PBEsol at r2SCAN's lattice run on zinc-blende BN, Be–C complex (Be(B)–C(N)), q = 0, C3v finished: average C–B bond length over 3 bonds to the defect C = 1.548 Å, average Be–N bond length over 3 bonds to the defect Be = 1.594 Å